Calculated properties

- CaLiAs (P6̄2m, hexagonal), hydrogen in an interstitial position (Hᵢ): r²SCAN+rVV10, against HSE06's band edges donor level below the CBM 1.33 eV, defect acceptor level above the valence band edge 0.64 eV, ionization energy of the deepest defect level, measured from the nearer band edge 0.64 eV, defect formation energy of interstitial hydrogen in the +1 charge state for EF at the top of the valence band 0.92 eV
- orthorhombic SiAs2 (Pbam), interstitial H: r²SCAN+rVV10, against HSE06's band edges donor level below the CBM 0.75 eV, defect acceptor level above the valence band edge 0.75 eV, ionization energy of the deepest defect level, measured from the nearer band edge 0.75 eV, defect formation energy of interstitial hydrogen in the +1 charge state for EF at the top of the valence band 0.93 eV
- CuAgSrSiTe₄ (I4̄, tetragonal), hydrogen in an interstitial position (Hᵢ): r²SCAN, against HSE06's band edges donor level below the CBM 0.89 eV, defect acceptor level above the valence band edge 0.39 eV, ionization energy of the deepest defect level, measured from the nearer band edge 0.39 eV, defect formation energy of interstitial hydrogen in the +1 charge state for EF at the top of the valence band 1.24 eV
- protoenstatite (magnesium metasilicate), chlorine in an interstitial position (Clᵢ): r²SCAN, against HSE06's band edges donor level below the CBM 4.86 eV, ionization energy of the deepest defect level, measured from the nearer band edge 1.77 eV, defect acceptor level above the valence band edge 1.77 eV